Simulation summary

tetragonal Na$_{2}$BaTa$_{2}$O$_{7}$ in I4/mmm, #139 by r²SCAN → n(Ba 5p) per atom summed over filled states 5.9, band center ε_5p − E$_{VBM}$ of occupied Ba states -10.18 eV, n(Ta 5d) per atom summed over filled states 2.4, band center ε_5d − E$_{VBM}$ of occupied Ta states -3.64 eV, n(O 2p) per atom summed over filled states 5.0, band center ε_2p − E$_{VBM}$ of occupied O states -2.21 eV
La3Ni3Ge2 in Cmcm by r²SCAN → n(Ge 4s) per atom summed over filled states 1.4, normalized first moment of the occupied Ge 4s projected density of states about E$_{F}$ -8.60 eV, n(Ge 4p) per atom summed over filled states 3.1, normalized first moment of the occupied Ge 4p projected density of states about E$_{F}$ -2.48 eV
orthorhombic V$_{2}$Zn$_{2}$Ga in Cmcm, #63 by r²SCAN → n(V 3d) per atom summed over filled states 4.0, normalized first moment of the occupied V 3d projected density of states about E$_{F}$ -1.38 eV, n(Zn 3d) per atom summed over filled states 10, normalized first moment of the occupied Zn 3d projected density of states about E$_{F}$ -7.93 eV, n(Ga 4s) per atom summed over filled states 1.3, normalized first moment of the occupied Ga 4s projected density of states about E$_{F}$ -7.06 eV
Tl3SeF in P21/m by r2SCAN+rVV10 → n(F 2p) per atom summed over filled states 5.6, band center ε_2p − E$_{VBM}$ of occupied F states -4.58 eV